First-principles data

LaNi4Ag in F-43m; PET-OMat-S (machine-learned potential); polycrystalline P-wave velocity: 4.484 km s⁻¹; transverse sound velocity v$_t$ of the polycrystalline aggregate: 2.216 km s⁻¹; Debye temperature from elastic wave velocities: 299.9 K
Ni$_3$In$_2$Au in P6/mmm; MACE-MPA-0 (machine-learned potential); average volume per atom: 17.2 Å3/atom
ScHf$_3$Ta$_2$ in P$\bar{6}$2m; DFT (r2SCAN); ρ$_{calc}$: 12.41 g/cc; ⟨d$_{NN}$⟩: 3.049 angstrom; lattice parameter a: 5.426 angstrom; c-axis lattice parameter: 4.945 angstrom; average nearest-neighbor distance at the 12-coordinate Ta site: 3.083 angstrom
GaNbO4 in C2/m; r2SCAN+D3(BJ); average high-frequency dielectric constant: 4.213; n$_∞$ (orientational average): 2.053
WCo2Ni in I4/mmm; hybrid DFT (HSE06); E$_{form}$: 0.42 eV/atom
BeZnSe$_2$ in Pmn2$_1$; evGW@r2SCAN; calculated E$_g$: 3.64 eV
AgAuAl2Se4 in I-4; hybrid DFT (HSE06); average volume per atom: 24.5 Å3/atom
YSH in P$\bar{6}$m2; DFT (r2SCAN); lattice parameter a: 3.744 angstrom; c-axis lattice parameter: 3.748 angstrom; ρ$_{calc}$: 4.453 g/cc; ⟨d$_{NN}$⟩: 2.394 angstrom; shortest S–neighbor distance in the first coordination shell: 2.861 angstrom; maximum distance from S to its first-shell neighbors: 2.861 angstrom
MoPt$_2$ in Immm, ε$_{biax}$ = +0.8% in the (100) plane; DFT-PBEsol (remark: without LO-TO splitting); top zone-centre optical mode: 180 cm^-1
ordered In$_{0.5}$Al$_{0.5}$Si in P4/mmm; PET-MAD-S 1.6 (machine-learned potential) (remark: without LO-TO splitting); top zone-centre optical mode: 355 cm^-1
ordered Ba$_{0.5}$Ca$_{0.5}$As$_6$ in Pm; optB88-vdW; E$_{form}$: -0.18 eV/atom
MgLaNS in P4/mmm; PET-OMat-S+D3(BJ) (machine-learned potential) (remark: without LO-TO splitting); top zone-centre optical mode: 296 cm^-1
LaSnSbO6 in P312; MACE-MPA-0 (machine-learned potential); E$_{form}$: -2.33 eV/atom
Ge$_3$SeS$_5$ in P3m1; rVV10; E$_{form}$: -0.25 eV/atom
LiHg2AlSe4 in I-4, +3% biaxial strain in the (110) plane; DFT (r2SCAN) (remark: without LO-TO splitting); top zone-centre optical mode: 350 cm^-1
InGaS2 in Pmn21; PET-OMAD-S (machine-learned potential); compression modulus: 31 GPa
HfZrSnS$_6$ in Cm, ε$_{biax}$ = +2% in the (001) plane; HSE06+D3(BJ); calculated E$_g$: 1.14 eV
InGaSb2 in P-4m2, +1.8% shear strain between [110] and [001]; hybrid DFT (HSE06); calculated direct band gap: 0.342 eV; vs measured: unstrained Ga0.5In0.5Sb (alloy, F-43m): band gap 0.43 eV
Pt$_3$Ni$_2$Cd in P4/mmm; MS0; magnetic moment per atom: 0.48 Bohr magnetons per atom
Mg2PtAg in Pmmm; DFT (r2SCAN); average volume per atom: 16.7 Å3/atom
Mn$_2$Fe$_2$Ni in I4mm, +1% strain applied along the [001] axis; hybrid DFT (HSE06); average volume per atom: 14.2 Å3/atom
WO3 in Pm-3m, +1.2% biaxial strain in the (111) plane; DFT (r2SCAN); wavenumber of the lowest-lying optical phonon at the Brillouin zone centre (negative if imaginary): -323.6 cm^-1
Mg$_2$CuGaS$_4$ in I$\bar{4}$2m; BEEF-vdW; directional harmonic mean hole mass ⟨1/m$_h$*⟩⁻¹: 1.235 m_0
CdMg3TeSSe2 in Amm2; DFT (r2SCAN); E$_{form}$: -1.22 eV/atom